Within transition-state theory on r2SCAN+rVV10, the reaction [C4H9S]* + Hf(MeCp)2Me2 → Me* + [C4H9S]Hf(MeCp)2Me (Hf(MeCp)2Me2 = dimethylbis(methylcyclopentadienyl)hafnium) at a full inhibitor layer of butanethiol (bound by BuSH + OH* → C4H9S* + H2O; 3.3 per nm²), less one molecule per cell, on amorphous HfO2 with 6.7 OH/nm² (1.19 nm² surface unit cell, gas-phase pressure of 10 Pa) (remark: not checked against measurements; one patch of a glass that a learned potential made; with estimated vibrations) is found to have a lg(r_net / s⁻¹) per site, competing pathways excluded, T = 150 °C of -14.3, a lg(r_net / s⁻¹) per site, competing pathways excluded, T = 250 °C of -10.7 and a lg(r_net / s⁻¹) per site, competing pathways excluded, T = 350 °C of -8.3.
Within transition-state theory on HSE06-D3(BJ)//r2SCAN+rVV10, the reaction Ru(tmm)(CO)3 → Ru(tmm)(CO)2* + CO (Ru(tmm)(CO)3 = tricarbonyl(trimethylenemethane)ruthenium) on hydroxylated monoclinic ZrO2 (-111) surface with a bridging OH density of 4.5 nm⁻² (1.33 nm² surface unit cell, gas-phase pressure of 10 Pa) (remark: r2SCAN+rVV10 missed its lab check on sticking probabilities) is found to have a lg(r_net / s⁻¹) per site, competing pathways excluded, T = 150 °C of -10.0, a lg(r_net / s⁻¹) per site, competing pathways excluded, T = 250 °C of -8.3, a lg(r_net / s⁻¹) per site, competing pathways excluded, T = 350 °C of -7.0 and a lg(r_net / s⁻¹) per site, competing pathways excluded, T = 450 °C of -6.1.
Within transition-state theory on rev-vdW-DF2//r2SCAN+rVV10, the reaction imidazole → N2C3H3* + H* (by N-H scission, opening one of the surface's Si-O bonds) on amorphous SiO2 with 4.1 OH per nm² (1.45 nm² cell, gas at 10 Pa) (remark: this method missed its lab check on sticking probabilities; one patch of a glass that a learned potential made; the product can fall back, so it assumes a further step that takes 1 s; the slab has a lower form; with estimated vibrations) is found to have a lg(r_net / s⁻¹) per site, competing pathways excluded, T = 150 °C of -15.5, a lg(r_net / s⁻¹) per site, competing pathways excluded, T = 250 °C of -13.8, a lg(r_net / s⁻¹) per site, competing pathways excluded, T = 350 °C of -13.9 and a lg(r_net / s⁻¹) per site, competing pathways excluded, T = 450 °C of -14.0.
Within transition-state theory on optB88-vdW//r2SCAN+rVV10, the reaction C3H9OSi* + H* → C3H10OSi at a full inhibitor layer of chlorotrimethylsilane (bound by SiMe3Cl + H* → SiC3H9* + HCl; 2.7 per nm²) on amorphous Al2O3 with 7.2 OH per nm² (1.11 nm² cell) (remark: r2SCAN+rVV10 missed its lab check on layers' densities and losses; one patch of a glass that a learned potential made; the slab has a lower form) is found to have a lg(r_net / s⁻¹) per site, competing pathways excluded, T = 150 °C of 3.7, a lg(r_net / s⁻¹) per site, competing pathways excluded, T = 250 °C of 6.6, a lg(r_net / s⁻¹) per site, competing pathways excluded, T = 350 °C of 8.6 and a lg(r_net / s⁻¹) per site, competing pathways excluded, T = 450 °C of 9.9.
Within transition-state theory on r2SCAN+rVV10, the reaction [C2F3O2]* + Mo(CO)6 → [C2F3O2]Mo(CO)5* + CO at a full inhibitor layer of CF3COOH (bound by CF3COOH + NH2* → C2O2F3* + NH3; 3.4 per nm²) on amorphous Si3N4 with 4.3 NH2 and 4.3 NH per nm² (1.16 nm² cell, gas at 10 Pa) (remark: not checked against measurements; its edge-sharing tetrahedra may be unusually reactive; one patch of a glass that a learned potential made; the slab has a lower form; with estimated vibrations) is found to have a lg(r_net / s⁻¹) per site, competing pathways excluded, T = 150 °C of -10.4, a lg(r_net / s⁻¹) per site, competing pathways excluded, T = 250 °C of -8.4 and a lg(r_net / s⁻¹) per site, competing pathways excluded, T = 350 °C of -7.0.
Within transition-state theory on optB88-vdW//r2SCAN+rVV10, the reaction Ru(tmm)(CO)3 → C7H5O3Ru* + H* (by C-H scission; Ru(tmm)(CO)3 = tricarbonyl(trimethylenemethane)ruthenium) at a full inhibitor layer of 3-hexyne (bound by hexyne → C6H9* + ½ H2; 3.3 per nm²) on clean Mo(110) surface (1.54 nm² surface unit cell, gas-phase pressure of 10 Pa) (remark: not checked against measurements; assumes that the H is carried off; with estimated vibrations) is found to have a lg(r_net / s⁻¹) per site, competing pathways excluded, T = 150 °C of -24.6, a lg(r_net / s⁻¹) per site, competing pathways excluded, T = 250 °C of -20.5 and a lg(r_net / s⁻¹) per site, competing pathways excluded, T = 350 °C of -17.6.
The reaction [C2H3O2]* + Mo(cht)(CO)3 → [C2H3O2]Mo(cht)(CO)2* + CO (Mo(cht)(CO)3 = tricarbonyl(cycloheptatriene)molybdenum) at a full inhibitor layer of acetic acid (bound by AcOH → C2H3O2* + ½ H2; 5.6 per nm²) on bare TiN(100) (1.78 nm² cell, gas at 10 Pa) was studied in transition-state theory on optB88-vdW//r2SCAN+rVV10 (remark: not checked against measurements; from a constrained structure, not a true saddle; the final products' energy is unknown; with estimated vibrations), where its lg(r_net / s⁻¹) per site, competing pathways excluded, T = 150 °C equals -48.6, its lg(r_net / s⁻¹) per site, competing pathways excluded, T = 250 °C equals -39.9 and its lg(r_net / s⁻¹) per site, competing pathways excluded, T = 350 °C equals -34.0.
The reaction [C6H15O3Si]* + Hf(OtBu)4 → OtBu* + [C6H15O3Si]Hf(OtBu)3* (Hf(OtBu)4 = tetrakis(tert-butoxo)hafnium) at a full inhibitor layer of trimethoxy(propyl)silane (bound by Si(nPr)(OMe)3 → SiC6H15O3* + ½ H2; 1.9 per nm²) on clean Ru(0001) surface (1.57 nm² surface unit cell, gas-phase pressure of 10 Pa) was studied in transition-state theory on optB88-vdW//r2SCAN+rVV10 (remark: not checked against measurements; a structure isn't fully relaxed; from a constrained structure, not a true saddle; the final products' energy is unknown; with estimated vibrations), where its lg(r_net / s⁻¹) per site, competing pathways excluded, T = 150 °C equals -24.7, its lg(r_net / s⁻¹) per site, competing pathways excluded, T = 250 °C equals -21.0 and its lg(r_net / s⁻¹) per site, competing pathways excluded, T = 350 °C equals -18.5.
Within transition-state theory on optB88-vdW//r2SCAN+rVV10, the reaction [C7H5O]* + Hf(NMe2)4 → NMe2* + [C7H5O]Hf(NMe2)3* (Hf(NMe2)4 = tetrakis(dimethylamido)hafnium) at a full inhibitor layer of benzaldehyde (bound by benzaldehyde → C7H5O* + ½ H2; 2.0 per nm²) on clean W(110) surface (1.48 nm² surface unit cell, gas-phase pressure of 10 Pa) (remark: not checked against measurements; an unconfirmed saddle; the product can fall back, so it assumes a further step that takes 1 s; with estimated vibrations) is found to have a lg(r_net / s⁻¹) per site, competing pathways excluded, T = 150 °C of -5.6, a lg(r_net / s⁻¹) per site, competing pathways excluded, T = 250 °C of -7.4 and a lg(r_net / s⁻¹) per site, competing pathways excluded, T = 350 °C of -9.3.
The reaction N-H* + Ru(C6H6)(chd) → N-Ru(C6H6)(chd·H)* (Ru(C6H6)(chd) = (benzene)(1,3-cyclohexadiene)ruthenium) on AlN(0001), with NH2 on three in four of the top Al atoms and NH3 on the rest (1.00 nm² cell, gas at 10 Pa) was studied in transition-state theory on optB88-vdW//r2SCAN+rVV10 (remark: r2SCAN+rVV10 missed its lab check on sticking probabilities; a lower path may exist; includes a surface proton's move; the polar slab has an unscreened field; the product can fall back, so it assumes a further step that takes 1 s), where its lg(r_net / s⁻¹) per site, competing pathways excluded, T = 150 °C equals -21.9, its lg(r_net / s⁻¹) per site, competing pathways excluded, T = 250 °C equals -20.6, its lg(r_net / s⁻¹) per site, competing pathways excluded, T = 350 °C equals -19.7 and its lg(r_net / s⁻¹) per site, competing pathways excluded, T = 450 °C equals -19.1.
The reaction [C4H9O3P]H* + MoCl5 → [C4H9O3P]MoCl4* + HCl at a full inhibitor layer of butylphosphonic acid (bound by BuPO3H2 + OH* → PC4H10O3* + H2O; 1.4 per nm²), less one molecule per cell, on amorphous WO3 with 4.1 × 10¹⁴ OH/cm² (model of W native oxide) (1.46 nm² surface unit cell, gas-phase pressure of 10 Pa) was studied in transition-state theory on rev-vdW-DF2//r2SCAN+rVV10 (remark: not checked against measurements; from a constrained structure, not a true saddle; one patch of a glass that a learned potential made; the true top may be higher; with estimated vibrations), where its lg(r_net / s⁻¹) per site, competing pathways excluded, T = 250 °C equals 1.5, its lg(r_net / s⁻¹) per site, competing pathways excluded, T = 400 °C equals 0.9 and its lg(r_net / s⁻¹) per site, competing pathways excluded, T = 550 °C equals 0.6.
The reaction MoO2Br2 → MoO2Br* + Br* on bare Cu(111) (0.88 nm² cell, gas at 10 Pa) was studied in transition-state theory on optB88-vdW//r2SCAN+rVV10 (remark: r2SCAN+rVV10 missed its lab check on sticking probabilities; a structure isn't fully relaxed; an unconfirmed saddle; the product can fall back, so it assumes a further step that takes 1 s; with estimated vibrations), where its lg(r_net / s⁻¹) per site, competing pathways excluded, T = 150 °C equals 4.0, its lg(r_net / s⁻¹) per site, competing pathways excluded, T = 250 °C equals 1.2, its lg(r_net / s⁻¹) per site, competing pathways excluded, T = 350 °C equals -1.1 and its lg(r_net / s⁻¹) per site, competing pathways excluded, T = 450 °C equals -2.7.
Within transition-state theory on HSE06-D3(BJ)//r2SCAN+rVV10, the reaction [C4H9O3P]H* + HfCl4 → [C4H9O3P]HfCl3* + HCl at a full inhibitor layer of butylphosphonic acid (bound by BuPO3H2 + OH* → PC4H10O3* + H2O; 4.7 per nm²) on amorphous Ta2O5 with 4.7 OH/nm² (1.27 nm² surface unit cell, gas-phase pressure of 10 Pa) (remark: not checked against measurements; one patch of a glass that a learned potential made; the slab has a lower form; with estimated vibrations) is found to have a lg(r_net / s⁻¹) per site, competing pathways excluded, T = 150 °C of -5.8, a lg(r_net / s⁻¹) per site, competing pathways excluded, T = 250 °C of -4.9 and a lg(r_net / s⁻¹) per site, competing pathways excluded, T = 350 °C of -4.3.
Within transition-state theory on r2SCAN+rVV10, the reaction Si-H* + BCl3 → Si-Cl* + BHCl2 on Si(110) covered by a monolayer of hydrogen (one atom bound to each uppermost Si) (1.25 nm² surface unit cell, gas-phase pressure of 10 Pa) (remark: this method missed its lab check on sticking probabilities) is found to have a lg(r_net / s⁻¹) per site, competing pathways excluded, T = 150 °C of -9.6, a lg(r_net / s⁻¹) per site, competing pathways excluded, T = 250 °C of -7.7, a lg(r_net / s⁻¹) per site, competing pathways excluded, T = 350 °C of -6.4 and a lg(r_net / s⁻¹) per site, competing pathways excluded, T = 450 °C of -5.5.
Within transition-state theory on r2SCAN+rVV10, the reaction [C6H6N]* + Hf(NMe2)4 → NMe2* + [C6H6N]Hf(NMe2)3 (Hf(NMe2)4 = tetrakis(dimethylamido)hafnium) at a full inhibitor layer of aniline (bound by aniline → C6H6N* + H*; 4.5 per nm²) on clean (001) surface of C54-type TiSi2 (1.57 nm² surface unit cell, gas-phase pressure of 10 Pa) (remark: not checked against measurements; a surface atom is drawn up, over an unknown barrier; an inhibitor lifts off the surface, over an unknown barrier; from a constrained structure, not a true saddle; the final products' energy is unknown; the slab has a lower form; with estimated vibrations) is found to have a lg(r_net / s⁻¹) per site, competing pathways excluded, T = 150 °C of -49.3, a lg(r_net / s⁻¹) per site, competing pathways excluded, T = 250 °C of -41.3 and a lg(r_net / s⁻¹) per site, competing pathways excluded, T = 350 °C of -35.8.
The reaction [C2H3O2]* + MoO2Cl2 → Cl* + [C2H3O2]MoO2Cl* at a full inhibitor layer of acetic acid (bound by AcOH → C2H3O2* + ½ H2; 6.8 per nm²), less one molecule per cell, on clean Co(0001) surface (1.47 nm² surface unit cell, gas-phase pressure of 10 Pa) was studied in transition-state theory on r2SCAN+rVV10 (remark: not checked against measurements; a lower path may exist; from a constrained structure, not a true saddle; the product can fall back, so it assumes a further step that takes 1 s; the top may be a constrained point on the way into the layer; with estimated vibrations), where its lg(r_net / s⁻¹) per site, competing pathways excluded, T = 250 °C equals -3.3, its lg(r_net / s⁻¹) per site, competing pathways excluded, T = 400 °C equals -4.0 and its lg(r_net / s⁻¹) per site, competing pathways excluded, T = 550 °C equals -5.7.